{"compound": "PrTeCl", "space_group": "P4/nmm", "system": "(001) slab, Te-terminated, with Pr beneath", "method": "r²SCAN+rVV10", "shift of the outer Te atoms toward the vacuum, relative to the slab midplane [angstrom]": 0.10}
{"compound": "monoclinic strontium aluminate", "system": "(001) slab, AlO-terminated, with Al beneath, from the bulk band edges", "method": "DFT (r2SCAN)", "electron affinity (EA) [eV]": 2.26}
{"compound": "Rh3Se8", "space_group": "R-3", "system": "(11-20) surface, ending in RhSe2 over Se", "method": "DFT (r2SCAN)", "electron work function [eV]": 5.07}
{"compound": "wurtzite-stannite HgCu2GeS4", "space_group": "Pmn2_1", "system": "(120) slab, Ge-terminated, with CuS beneath, from the bulk band edges", "method": "hybrid DFT (HSE06)", "electron affinity (EA) [eV]": 4.66}
{"compound": "CdCuAgSiS4", "space_group": "I-4", "system": "F atom occupying a S lattice site", "method": "DD-RSH-CAM", "(0/+1) CTL above the VBM [eV]": 2.24, "(0/+1) CTL below the CBM [eV]": 0.48, "(-1/0) CTL above the VBM [eV]": 2.56, "(-1/0) CTL below the CBM [eV]": 0.16}
{"compound": "barium zinc pyrophosphate", "space_group": "P-1", "system": "K atom occupying a Ba lattice site", "method": "r²SCAN with HSE06 band edges", "remark": "further charges may be stable", "zero-phonon line for electron capture in charge state 0 [eV]": 5.02, "structural relaxation energy after a defect of charge 0 captures an electron [eV]": 1.35, "avg. phonon energy (e⁻ capture at q = 0) [meV]": 91, "classical ΔEb for nonradiative electron capture at charge 0 [eV]": 2.48, "peak photon energy emitted if electron capture by the 0 charge state is radiative [eV]": 3.66, "PL FWHM (300 K, electron capture, initial charge 0) [eV]": 0.85}
{"compound": "Cd2OS", "space_group": "I-42d", "system": "(101) slab, terminated by half a plane of Cd, with S beneath, from the bulk band edges", "method": "DFT (r2SCAN)", "ionization potential (IP) [eV]": 6.06}
{"compound": "WScN3", "space_group": "R3c", "system": "native W interstitial", "method": "hybrid DFT (HSE06)", "remark": "further charges may be stable", "(+1/+2) CTL above the VBM [eV]": 2.43, "(+1/+2) CTL below the CBM [eV]": 0.01, "(0/+1) CTL above the VBM [eV]": 2.44, "(0/+1) CTL below the CBM [eV]": 0.00}
{"compound": "VCo4NiS8", "space_group": "R3m", "system": "neutral Co monovacancy, Wyckoff position 3a at (0, 0, 0.24), Co-rich limit", "method": "DFT (r2SCAN)", "defect formation energy [eV]": 1.77}
{"compound": "AgLaO2", "space_group": "P6_3/mmc", "system": "(11-20) slab, AgLaO2-terminated, with AgLaO2 beneath, from the bulk band edges", "method": "DFT (r2SCAN)", "electron affinity (EA) [eV]": 1.40}
{"compound": "AuCuSe4", "space_group": "P2_1/m", "system": "Sb atom occupying a Se lattice site, 4f site at (0.1, 0.5, 0.31), at the chemical potential limit giving the lowest defect formation energy", "method": "r²SCAN with HSE06 band edges", "formation energy in the 0 charge state with the Fermi level at the valence band maximum [eV]": 1.52, "formation energy in the -1 charge state with the Fermi level at the valence band maximum [eV]": 1.59}
{"compound": "IrTl2Br2F4", "space_group": "C2/m", "method": "r²SCAN+rVV10", "bulk interlayer spacing [angstrom]": 5.82, "closest interlayer contact distance [angstrom]": 3.27}
{"compound": "strontium metatantalate", "space_group": "Pnma", "system": "(010) slab, terminated by half a plane of SrO2, with O beneath, from the bulk band edges", "method": "DFT (r2SCAN)", "electron affinity (EA) [eV]": 2.71}
{"compound": "orthorhombic ruthenium ditelluride", "system": "F atom occupying a Te lattice site, in the growth limit that most favours this defect", "method": "r²SCAN with HSE06 band edges", "defect formation energy E^f for a mid-gap Fermi level [eV]": 2.04}
{"compound": "KHC2O4", "space_group": "P21/c", "system": "(11-2) surface, ending in O over K, from the bulk band edges", "method": "hybrid DFT (HSE06)", "ionization potential (IP) [eV]": 7.23}
{"compound": "γ-Rh2SrAs2", "system": "(103) slab, Rh-terminated, with As beneath", "method": "DFT (r2SCAN)", "shift of the outer Rh atoms toward the vacuum, relative to the slab midplane [angstrom]": -0.56}
{"compound": "β-gallium(III) oxide", "space_group": "C2/m", "system": "pair made of a N atom occupying an O lattice site and a Zn atom occupying a Ga lattice site", "method": "hybrid DFT (HSE06)", "remark": "the host may rearrange around N_O–Zn_Ga(+4)", "pair binding energy ((N(O)–Zn(Ga))•••• from N(O)•••• + Zn(Ga)×, energy released on pairing) [eV]": 1.45}
{"compound": "InNbO4", "space_group": "P2/c", "system": "In vacancy, in the growth that favours it most", "method": "r²SCAN with HSE06 band edges", "remark": "further charges may be stable", "defect formation energy E^f for a mid-gap Fermi level [eV]": 3.18}
{"compound": "ordered Mg0.25Zn0.75O", "space_group": "Pmn2_1", "system": "(110) slab, ZnO-terminated, with ZnO, ZnO and MgO beneath", "method": "DFT (r2SCAN)", "calculated surface bandgap Eg [eV]": 1.95}
{"compound": "fluorite-type calcium fluoride", "system": "Al interstitial migration, q = +1", "method": "DFT (r2SCAN)", "remark": "this method missed its lab check", "migration barrier in all three dimensions [eV]": 1.12}
{"compound": "4M-yttrium fluoroselenide", "system": "N atom occupying a Se lattice site, site multiplicity 2, Wyckoff letter e, coordinates 0.59 0.25 0.77", "method": "r²SCAN with HSE06 band edges", "zero-phonon line for electron capture in charge state 0 [eV]": 2.16, "structural relaxation energy after a defect of charge 0 captures an electron [eV]": 0.68, "avg. phonon energy (e⁻ capture at q = 0) [meV]": 25, "lower bound to the Huang-Rhys S factor for electron capture at a centre in charge state 0": 27.6, "classical ΔEb for nonradiative electron capture at charge 0 [eV]": 0.80, "peak photon energy emitted if electron capture by the 0 charge state is radiative [eV]": 1.48}
{"compound": "wurtzite aluminum nitride", "system": "K interstitial migration, q = +1", "method": "RPA+ on r²SCAN's orbitals", "remark": "r2SCAN's barrier changed by +0.34 eV from the smaller supercell to the larger, so it may not be converged in the cell's size; this method missed its lab check", "(0 0 1) in-plane migration barrier [eV]": 1.03}
{"compound": "steedeite (Mn2NaH2Si3BO11)", "system": "(010) slab, O-terminated, with 2 O beneath, from the bulk band edges", "method": "r²SCAN+U", "ionization potential (IP) [eV]": 5.47}
{"compound": "scheelite scandium vanadate", "system": "Mo atom occupying a vanadium lattice site", "method": "r²SCAN with HSE06 band edges", "remark": "further charges may be stable", "(0/+1) CTL above the VBM [eV]": 3.15, "(0/+1) CTL below the CBM [eV]": 0.83}